Calculations on tetragonal TaTiGe2As2 (space group P4mm) with r2SCAN yield an interband imaginary permittivity ε″ at 3 eV of 27 and an interband imaginary permittivity ε″ at 5 eV of 16.

Calculations on tetragonal Zn4PtTi5 (space group P4/mmm) with r2SCAN yield a net spin moment of 0.0 μB/atom.

Calculations on monoclinic CrP2O8 (space group C2/c) with r2SCAN yield a net spin moment of 0.2 μB/atom.

Calculations on triclinic SnAu2BaSeS3 (space group P1) with r²SCAN+rVV10 yield a pressure derivative of the band gap of -137 meV/GPa, a computed change in band gap per unit volumetric strain of 4.50 eV, a computed dE_g^dir/d ln V of 4.48 eV and a bulk modulus (K) of 33.0 GPa.

With r2SCAN, we obtain for orthorhombic NbZrAs (space group Pnma) a magnitude of e²qQ/h at the Nb site of 40.4 MHz, a highest-frequency Nb NQR line of 6.67 MHz, an As-site Vzz of 4.28 ×10²¹ V/m², an EFG asymmetry parameter η at the As site of 0.19, a magnitude of e²qQ/h at the As site of 32.2 MHz and a highest-frequency As NQR line of 16.2 MHz.

With r2SCAN, we obtain for hexagonal PdTiGe (space group P-62m) an absorption cross section per unit volume of a small sphere in water from 400 to 700 nm of 14 μm²/μm³ and an absorption cross section per unit volume of a small sphere in water from 700 to 1350 nm of 4.2 μm²/μm³.

Calculations on cubic ZnAuNiSc (space group F-43m) with r2SCAN yield a Bader volume averaged over Sc sites of 10.0 Å3, a Bader volume averaged over Ni sites of 15.8 Å3, a Bader volume averaged over Au sites of 22.7 Å3 and a Bader volume averaged over Zn sites of 13.3 Å3.

With r2SCAN, we obtain for trigonal AlGaZnF6 (space group P312) an average volume per atom of 14 Å³ per atom.